[LAK on r2SCAN geometries] a-InGaZnO4 model prepared by cooling at 270 K/ps, O atom (bonded to 2 Ga and 1 Zn; 2.90 Å from the defect) at an O vacancy (charge +2; the missing O was bonded to 1 In, 1 Ga and 2 Zn; nearest metals In at 2.2 Å, Ga at 2.4 Å, Zn at 2.4 Å, Zn at 2.5 Å and In at 3.6 Å) (remark: such values missed their lab check; a learned potential made the glass): quadrupole coupling C_Q of ¹⁷O = 4.78 MHz
[r2SCAN] amorphous gallium zinc oxide with an atomic Ga:Zn ratio of 1:1, O atom (bonded to 2 Ga and 1 Zn; 3.15 Å from the defect) at an O vacancy holding one H (charge +1; as H on metal; the missing O was bonded to 2 Ga and 2 Zn; nearest metals Ga at 1.8 Å, Zn at 2.0 Å, Ga at 2.5 Å, Zn at 2.7 Å and Zn at 2.9 Å) (remark: such values missed their lab check; a learned potential made the glass): quadrupole coupling C_Q of ¹⁷O = 5.30 MHz, field-gradient asymmetry η = 0.74
[r2SCAN] amorphous In-Ga-Zn oxide (In:Ga:Zn = 2:1:2), O atom (bonded to 1 In, 2 Ga and 1 Zn; 2.98 Å from the defect) at an O vacancy (charge +2; the missing O was bonded to 1 In, 1 Ga and 1 Zn; nearest metals Zn at 2.3 Å, Ga at 2.7 Å, In at 3.0 Å, In at 3.1 Å and Ga at 3.4 Å) (remark: such values missed their lab check; a learned potential made the glass): quadrupole coupling C_Q of ¹⁷O = -3.19 MHz, field-gradient asymmetry η = 0.40
[r2SCAN] amorphous In-Ga-Zn oxide (In:Ga:Zn = 3:1:2), O atom (bonded to 2 In, 1 Ga and 1 Zn at 1.92 to 2.37 Å), defect-free, quenched sample 5 (remark: such values missed their lab check; a learned potential made the glass): quadrupole coupling C_Q of ¹⁷O = 2.36 MHz, field-gradient asymmetry η = 0.36